Simulation summary

1. LiCdBi in F-43m: DFT (PBEsol) lowest optical phonon at the zone centre (negative if imaginary) 112.3 cm⁻¹
2. GaSc2In2N5 in R3m: PET-OMAD-S+D3(BJ) (machine-learned potential) lowest optical phonon at the zone centre (negative if imaginary) 79.32 cm⁻¹
3. FeCo5Pt6 in Cmmm, +1.5% biaxial strain in the (001) plane: DFT (PBE) net moment 1.22 μB/atom
4. gamma′-Fe4C: LAK (remark: doubtful: it includes the strain energy of another functional's geometry) energy of formation 0.27 eV/atom